Computed values

Calculations on Mn on Ga's site in β-Ga2O3 in C2/m (in its lowest form at each charge) with DFT-r2SCAN (remark: the supercell may bias an open shell's anisotropy; not checked against measurements) yield a P_min (q = +1, EF at VBM), lowest principal value of the elastic dipole tensor Pij (P > 0 for expansion) of -3.8 eV, an intermediate principal component of the defect elastic dipole in charge state +1, Fermi energy at the valence-band maximum, positive for a defect that expands the host of -3.3 eV and a maximum principal elastic dipole, charge +1, EF − E_VBM = 0 (positive for expansion) of -2.3 eV.

Calculations on a Sr-for-Ga substitution in wurtzite GaN in P63mc (in its lowest form at each charge) with DD-r²SCAN (remark: not checked against measurements) yield a P_min (q = -1, EF at VBM), lowest principal value of the elastic dipole tensor Pij (P > 0 for expansion) of 19.7 eV, an intermediate principal component of the defect elastic dipole in charge state -1, Fermi energy at the valence-band maximum, positive for a defect that expands the host of 20.6 eV and a maximum principal elastic dipole, charge -1, EF − E_VBM = 0 (positive for expansion) of 20.6 eV.

Calculations on a Ti interstitial in 4H-SiC in P63mc (in the lowest form on its migration path) with DFT-PBEsol (remark: the supercell may bias an open shell's anisotropy; not checked against measurements) yield a P_min (q = +2, EF at VBM), lowest principal value of the elastic dipole tensor Pij (P > 0 for expansion) of 6.5 eV, an intermediate principal component of the defect elastic dipole in charge state +2, Fermi energy at the valence-band maximum, positive for a defect that expands the host of 22.2 eV and a maximum principal elastic dipole, charge +2, EF − E_VBM = 0 (positive for expansion) of 22.2 eV.

With DFT-PBEsol, we obtain for Ru on Au's site next to a vacancy of Au in Au in Fm-3m (in the lowest form on its migration path) (remark: a rival form or path lies close; this method missed its lab check) a lowest principal elastic dipole moment (positive sign: defect expands the lattice) of -11.6 eV, a middle principal value of the elastic dipole tensor Pij (positive = expands the crystal) of -11.5 eV and a largest principal value of the elastic dipole tensor (positive for lattice expansion) of -11.5 eV.